First-principles data

| crystal | system | method | remark | ⁶⁷Zn NMR quadrupolar coupling parameter C_Q [MHz] | asymmetry parameter of the nuclear quadrupole interaction |
|---|---|---|---|---|---|
| InGaZnO4 (amorphous) | Zn atom (neighbours O at 1.89, 1.95 and 1.99 Å; H at 1.75 Å; nearest metal Ga at 2.97 Å; 1.75 Å from the defect) at an O vacancy holding one H (charge +1; as H on metal; the missing O was bonded to 1 In and 2 Zn; nearest metals Zn at 2.0 Å, In at 2.1 Å, Zn at 2.3 Å, Ga at 2.8 Å and Ga at 3.0 Å) | HSE06 on r2SCAN geometries | such values missed their lab check; a learned potential made the glass | 21.8 | 0.55 |